Calculated properties

Q: What does r²SCAN give for CaPd4Si12 (Im-3)?
A: The interband ε2 at 3 eV is 19 and the interband ε2 at 5 eV is 7.0.

Task: estimate the r²SCAN result for GdRh3Si2 (P6/mmm).
Answer: interband ε2 at 0.5 eV 35, interband ε2 at 0.75 eV 37, interband ε2 at 1 eV 32, interband ε2 at 1.25 eV 25, interband ε2 at 1.5 eV 18 and interband ε2 at 2 eV 18